BaMg2AuAg (I4mm)
functional: DFT (LDA)
density of states N(E) averaged over approximately E<sub>F</sub> ± 0.2 eV: 0.499 states/eV per atom

(110) orthorhombic GaV<sub>2</sub>Ti<sub>2</sub>S<sub>8</sub> surface (Imm2, no. 44), d<sub>slab</sub> = 9.7 Å
functional: DFT-HSE06
remark: doubtful
EA: 5.10 eV

orthorhombic VNbTa<sub>2</sub>N<sub>4</sub> (Pmm2, no. 25)
functional: r2SCAN-L
density of states N(E) averaged over approximately E<sub>F</sub> ± 0.4 eV: 0.113 states/eV per atom

(100) orthorhombic Al<sub>2</sub>Ga<sub>3</sub>P<sub>5</sub> surface (Imm2, no. 44), d<sub>slab</sub> = 7.7 Å
functional: HISS
ionization potential: 6.34 eV

tetragonal AlSr<sub>3</sub>O<sub>4</sub>H (I4/mcm, no. 140), S replacing O, 1/16 substitution
functional: B1WC
theoretical largest eigenvalue gap in the neighborhood of the Fermi level: 5.295 eV
theoretical gap between the highest occupied and lowest unoccupied levels: 5.295 eV

(100) tetragonal Al<sub>3</sub>CoRu<sub>2</sub> surface (P4/nmm, no. 129), d<sub>slab</sub> = 8.3 Å
functional: DFT-r2SCAN
work function φ: 4.75 eV

tetragonal CdPb<sub>6</sub>Te<sub>7</sub> (I4/mmm, no. 139), Ag replacing Pb (site 2 of 3), 1/12 substitution
functional: r2SCAN+rVV10
substitution energy: 1.58 eV

(001) orthorhombic CuPSe surface (Pnma, no. 62), d<sub>slab</sub> = 8.0 Å
functional: DFT-r2SCAN
work function φ: 5.18 eV

1T-NbTe<sub>2</sub>, 2D sheet, 2 ML
functional: r2SCAN+D3(BJ)
mean nearest-neighbour distance: 2.795 angstrom
thickness excluding van der Waals radii: 10.51 angstrom
average interlayer spacing: 6.857 angstrom

MoCr (Fd-3m), (311) surface, 3.6 Å film
functional: DFT-HSE06
remark: doubtful
work function φ: 4.23 eV

orthorhombic NiPt<sub>4</sub>Fe<sub>5</sub> (Pmmm, no. 47)
functional: EAM (force field)
bulk elastic modulus: 189 GPa

V8Rh (I4/mmm), Fe substituting for V (next to 8 V), 1 in 24
functional: DFT-HSE06
substitution energy: 0.52 eV

tetragonal AgMg<sub>2</sub>Ca<sub>3</sub> (P4/mmm, no. 123)
functional: PET-OMat-S (machine-learned potential)
V/N: 29.3 Å³ per atom

Pb2Sn2SeTe3 (C2/m), (010) surface, 4.4 Å film
functional: r2SCAN+rVV10
theoretical direct gap E<sub>g</sub>,dir: 1.207 eV

trigonal In<sub>2</sub>Te (P-3m1, no. 164)
functional: DFT-r2SCAN
remark: doubtful
density of states N(E) averaged over approximately E<sub>F</sub> ± 0.4 eV: 0.265 states/eV per atom

monoclinic Zn<sub>2</sub>MgTe<sub>3</sub> (P2<sub>1</sub>, no. 4), Cd replacing Zn (site 1 of 2), 1/8 substitution
functional: r2SCAN+D4+SOC
remark: doubtful: it includes the strain energy of another functional's geometry
substitution energy: 0.05 eV

CuBC4N4 (P-43m), Pt substituting for Cu, 1 in 4
functional: DFT-r2SCAN
substitution energy: 2.65 eV

hexagonal CoNb (P6<sub>3</sub>/mmc, no. 194)
functional: rev-vdW-DF2
density of states N(E) averaged over approximately E<sub>F</sub> ± 0.4 eV: 1.210 states/eV per atom

Ca3Ir2Ge4 (C2/m), Co substituting for Ir, 1 in 8
functional: PBEsol+DMFT
largest local d moment surviving at long times in the paramagnet: 0.183 Bohr magnetons
maximum equal-time d-shell moment: 1.387 Bohr magnetons

hexagonal GaAuTi<sub>4</sub>C<sub>2</sub> (P-6m2, no. 187)
functional: DFT (LDA)
remark: doubtful: the average over energy may be far from the value at the Fermi level itself, and can even change the other way
density of states N(E) averaged over approximately E<sub>F</sub> ± 0.4 eV: 0.599 states/eV per atom

perovskite LuLaO<sub>3</sub>, Hf replacing Lu, 1/8 substitution
functional: DFT-HSE06
theoretical largest eigenvalue gap in the neighborhood of the Fermi level: 4.982 eV
theoretical gap between the highest occupied and lowest unoccupied levels: 1.094 eV
net magnetic moment of the simulation cell (spin only): 1 Bohr magnetons
maximum spin magnetic moment on a single atom: 0.272 Bohr magnetons
observed: undoped LuLaO3 (perovskite, Pnma): optical gap 5.6 eV

(100) tetragonal NbTa<sub>4</sub>Ge<sub>3</sub> surface (I4/mcm, no. 140), d<sub>slab</sub> = 10.1 Å
functional: optB88-vdW
remark: doubtful: it includes the strain energy of another functional's geometry
specific surface energy: 2.54 J m⁻²

hexagonal Ga<sub>4</sub>Au<sub>6</sub>Sr (P-6m2, no. 187), In replacing Ga (9-fold site), 1/12 substitution
functional: DFT-r2SCAN
substitution energy: 0.02 eV

HgZn2Te3 (Pm), Sb substituting for Zn (site 4 of 4), 1 in 8
functional: DFT (LDA)
theoretical gap between the highest occupied and lowest unoccupied levels: 0.000 eV